We ran HISS on an Al4PAs3(11-20) slab (space group P3m1) (7.9 Å film) and found that its VBM depth below vacuum is 6.37 eV.

We ran DFT-r2SCAN on the (110) surface of MnAgZn (space group P4/nmm) (7.9 Å film) and found that its mean nearest-neighbour (NN) spacing is 2.480 Å, its film thickness measured between the outermost atomic centers is 6.277 Å and its shortest interatomic distance is 2.133 Å.